compound & case & functional & remark & result \\
\hline
amorphous HfO$_{2}$ with 6.7 OH per 100 Å² of surface & H2O adsorbed on a full inhibitor layer of butylamine (bound by BuNH2 + OH* → C4H10N* + H2O; 4.2 per nm²), supercell area 1.19 nm², p$_{gas}$ = 10 Pa & transition-state theory on optB88-vdW//r2SCAN+rVV10 & r2SCAN+rVV10 missed its lab check on layers' densities and losses; one patch of a glass that a learned potential made & log10 of the equilibrium fractional coverage by the intact molecule, ignoring reactions (250 °C) -5.1 \\
bare W(110) & (3-aminopropyl)triethoxysilane adsorbed, 1.13 nm² cell, gas at 10 Pa & transition-state theory on r2SCAN+rVV10 & - & log10 of the equilibrium fractional coverage by the intact molecule, ignoring reactions (250 °C) 0.0 \\
amorphous Al$_{2}$O$_{3}$ with 7.2 OH per 100 Å² of surface & MoO2Cl2 adsorbed on a full inhibitor layer of phenol (bound by phenol + OH* → C6H5O* + H2O; 3.6 per nm²), supercell area 1.11 nm², p$_{gas}$ = 10 Pa & transition-state theory on rev-vdW-DF2//r2SCAN+rVV10 & not checked against measurements; one patch of a glass that a learned potential made; the slab has a lower form; with estimated vibrations & log10 of the equilibrium fractional coverage by the intact molecule, ignoring reactions (400 °C) -10.1 \\
pristine Cu(111) & MoCl5 adsorbed on a full inhibitor layer of pyridine (bound by pyridine → C5H4N* + ½ H2; 4.7 per nm²), supercell area 1.48 nm², p$_{gas}$ = 10 Pa & transition-state theory on optB88-vdW//r2SCAN+rVV10 & not checked against measurements; each molecule is taken to wait as the bound ion; the adsorbed precursor is ionized, so this holds only at about one per cell; with estimated vibrations & log10 of the equilibrium fractional coverage by the intact molecule, ignoring reactions (400 °C) 0.0 \\
amorphous WO3 with 4.1 OH per nm² (a model of tungsten's native oxide), carrying the product of Mo(CO)6 → Mo(CO)5* + CO & H2 adsorbed, supercell area 1.46 nm², p$_{gas}$ = 10 Pa & transition-state theory on HSE06-D3(BJ)//r2SCAN+rVV10 & not checked against measurements; one patch of a glass that a learned potential made; the precursor's own reaction is doubtful & log10 of the equilibrium fractional coverage by the intact molecule, ignoring reactions (250 °C) -7.2 \\
pristine Pt(111) & MoCl5 adsorbed on a full inhibitor layer of (dimethylamino)trimethylsilane (bound by SiMe3(NMe2) → SiC5H14N* + ½ H2; 1.8 per nm²), less one molecule per cell,, supercell area 1.67 nm², p$_{gas}$ = 10 Pa & transition-state theory on optB88-vdW//r2SCAN+rVV10 & not checked against measurements; its electronic state is in doubt; with estimated vibrations & log10 of the equilibrium fractional coverage by the intact molecule, ignoring reactions (400 °C) 0.0 \\
a-Si$_{3}$N$_{4}$ with 4.3 NH$_{2}$/nm² and 4.3 NH/nm² & HfCl4 adsorbed on a full inhibitor layer of acetic acid (bound by AcOH + NH2* → C2H3O2* + NH3; 4.3 per nm²), supercell area 1.16 nm², p$_{gas}$ = 10 Pa & transition-state theory on HSE06-D3(BJ)//r2SCAN+rVV10 & not checked against measurements; one patch of a glass that a learned potential made; the slab has a lower form; with estimated vibrations & log10 of the equilibrium fractional coverage by the intact molecule, ignoring reactions (250 °C) 0.0 \\
amorphous SiO$_{2}$ with Si-bound CH$_{3}$ groups at an areal density of 4.1 nm⁻² & RuO4 adsorbed, supercell area 1.45 nm², p$_{gas}$ = 10 Pa & transition-state theory on r2SCAN+rVV10 & not checked against measurements; a lower, reacted state exists; one patch of a glass that a learned potential made; the slab may have a lower form & log10 of the equilibrium fractional coverage by the intact molecule, ignoring reactions (250 °C) -6.8 \\
amorphous Si2N2O with 1.7 NH2, 3.4 OH and 3.4 NH per nm² & (cyclopentadienyl)tris(dimethylamido)hafnium adsorbed, 1.18 nm² cell, gas at 10 Pa & transition-state theory on r2SCAN+rVV10 & not checked against measurements; one patch of a glass that a learned potential made; the slab has a lower form & log10 of the equilibrium fractional coverage by the intact molecule, ignoring reactions (250 °C) -6.6 \\
pristine Ru(0001) & (2,4-dimethylpentadienyl)(ethylcyclopentadienyl)ruthenium adsorbed on a full inhibitor layer of butylphosphonic acid (bound by BuPO3H2 → PC4H10O3* + ½ H2; 5.7 per nm²), supercell area 1.57 nm², p$_{gas}$ = 10 Pa & transition-state theory on r2SCAN+rVV10 & not checked against measurements; the reference layer relaxed to a lower form; with estimated vibrations & log10 of the equilibrium fractional coverage by the intact molecule, ignoring reactions (250 °C) -10.1 \\
NH$_{2}$/NH$_{3}$-terminated AlN(0001), with NH$_{2}$ on 3/4 and NH$_{3}$ on 1/4 of the topmost Al atoms & bis(ethylcyclopentadienyl)ruthenium adsorbed, supercell area 1.00 nm², p$_{gas}$ = 10 Pa & transition-state theory on HSE06-D3(BJ)//r2SCAN+rVV10 & not checked against measurements; crowded by its periodic images; the polar slab has an unscreened field & log10 of the equilibrium fractional coverage by the intact molecule, ignoring reactions (250 °C) -6.0 \\
amorphous Ta$_{2}$O$_{5}$ with 4.7 OH per 100 Å² of surface & tricarbonyl(trimethylenemethane)ruthenium adsorbed on a full inhibitor layer of bis(dimethylamino)dimethylsilane (bound by SiMe2(NMe2)2 + H* → SiC4H12N* + C2H7N; 3.1 per nm²), supercell area 1.27 nm², p$_{gas}$ = 10 Pa & transition-state theory on optB88-vdW//r2SCAN+rVV10 & not checked against measurements; one patch of a glass that a learned potential made; the slab has a lower form; with estimated vibrations & log10 of the equilibrium fractional coverage by the intact molecule, ignoring reactions (250 °C) -8.9 \\